Simulation summary

Formula	Space group	Case	Functional	Remark	Result	measured
AlIn3P2As2	R3m, #160	-	PET-OMat-S (machine-learned potential)	without LO-TO splitting	highest Γ-point phonon frequency 346 cm^-1	-
CrTa5	C2/m, #12	+1% uniaxial strain along [001]	r²SCAN	-	mean atomic volume 17.1 Å³/atom	-
PtCs2H6	Fm-3m, #225	-	HSE	-	mean atomic volume 20.3 Å³/atom	-
Ni2LaCaSi4	Amm2, #38	at 6 GPa	OFR2	-	electronic DOS in a window of about ±0.2 eV centered on the Fermi energy 0.404 states/eV per atom	-
LiI	P-3m1, #164	-0.5% uniaxial strain along [1-100]	vdW-DF2	-	energy difference ΔE with respect to the unstrained lattice 0.043 meV atom⁻¹; uniaxial normal stress (compression negative) -0.070 GPa	-
SnIn	P4/mmm, #123	at 3 GPa	rMS-RPBEl	-	mean atomic volume 25.3 Å³/atom	-
BeZnBr4	I222	-	rVV10	-	calculated E_gap 3.43 eV	-
cubic Hf3N4	-	-	QSGW	-	calculated E_gap 2.05 eV	band gap 1.8 eV (cubic (c-Hf3N4))
Ta2LuYO8	C2, #5	-	r²SCAN	-	frequency of the lowest Γ-point optical mode (negative values denote imaginary frequencies) 107.6 cm^-1; ε∞ (isotropic average) 4.346; static refractive index n(0) averaged over directions 2.085	-
Al2NP	Pmc21, #26	at 8 GPa	DD-RSH-CAM	-	calculated E_gap 1.48 eV	-
TaNbCu2Si4	P4mm	-	r²SCAN	-	bulk resistivity at room temperature 30.1 μΩ-cm	-
Ta2BaO6	C2/m, #12	-	r2SCAN+D3(BJ)-ATM	without LO-TO splitting	highest Γ-point phonon frequency 853 cm^-1	-